SevenNet-l3i5 (machine-learned potential) gives CuNi5In2 [Amm2] a formation energy from the elements of -0.1 eV atom⁻¹.

TM predicts that Sn substituting for In in Y6RuIn2 [P31m] (1 in 6) has a D(E) averaged from about 0.4 eV below to about 0.4 eV above EF of 1.078 states/eV per atom.